First-principles data

Q: What does DFT-PBEsol give for the band of the bend of OH bonded to Si (mixed with the Si-O stretch of OH bonded to Si; the higher in wavenumber of 2 such; one mode per cell) at the reacting site before the step O-HfCl3* + iPrOH → O-HfCl2(OiPr)* + HCl (earlier: HfCl4 binds at O-H and loses Cl as HCl) on alpha-cristobalite SiO₂ (101) surface carrying 4.9 × 10¹⁴ single silanols/cm² (simulation cell of 1.6 nm²) (remark: such values missed their lab check in r2SCAN+rVV10)?
A: The ν̃_harm is 908 cm-1.

Q: What does rev-vdW-DF2 give for the band of the antisymmetric C-H stretch of CH3 bonded to O (mixed with the symmetric C-H stretch of CH3 bonded to C; 2 modes per cell) at the reacting site after the step Si-H* + Hf(MeCp)2Me(OMe) → Si-Hf(MeCp)2(OMe)* + CH4 on Si(100)-(2×1)-H phase with all dimers doubly occupied as H–Si–Si–H (simulation cell of 1.2 nm²) (remark: the product may have lower forms)?
A: The harmonic freq. (intensity-weighted avg.) is 2952 cm-1.

Q: What does r2SCAN+rVV10 give for the band of the rock of NH2 bonded to Si (mixed with the Si-N stretch of NH2 bonded to Si; the lower in wavenumber of 2 such; 3 modes per cell) at the reacting site before the step N-H* + SiMe3(NMe2) → N-SiMe3* + HNMe2 on Si₃N₄ (amorphous, surface NH₂: 4.3 nm⁻², surface NH: 4.3 nm⁻²) (simulation cell of 1.2 nm²) (remark: such values missed their lab check in r2SCAN+rVV10; one small patch, and a learned potential made the glass)?
A: The harmonic freq. (intensity-weighted avg.) is 864 cm-1 and the harmonic frequency with H replaced by D is 687 cm-1.

Q: What does rev-vdW-DF2 give for the band of the symmetric stretch of H bonded to B and Ge (mixed with the antisymmetric stretch of H bonded to B and Ge; one mode per cell) at the reacting site after the step B2H6(g) → BH3* + BH3(g) (at the two atoms of one dimer (bare Ge and bare Ge)) on otherwise H-covered Ge(001)-2×1 (2.6 nm² cell) (remark: the product may have lower forms)?
A: The ν̃_harm is 1375 cm-1.

Task: estimate the r2SCAN+rVV10 result for a loss peak (mostly the O-H stretch of OH bonded to Hf) in the infrared difference spectrum (after less before, reacting groups only, field normal to the surface, 20 cm-1 line width) of the step O-H* + ZrCl4 → O-ZrCl3* + HCl on HfO₂(1̄11) (monoclinic, hydroxylated, terminal OH 2.3/nm², bridging OH 2.3/nm²) (simulation cell of 1.3 nm²) (remark: such values missed their lab check in r2SCAN+rVV10; the product may have lower forms).
Answer: ν̃_harm 3811 cm-1

Task: estimate the DFT-PBEsol result for the band of the C-N stretch of NH bonded to C and two Mo (mixed with the bend of CH bonded to two C and two Mo; one mode per cell) at the reacting site after the step aniline → NHPh* + H* (aniline dissociates at a bond to H) on adsorbate-free Mo(110) (simulation cell of 1.1 nm²) (remark: such values missed their lab check in r2SCAN+rVV10; the product may have lower forms).
Answer: ν̃_harm 1182 cm-1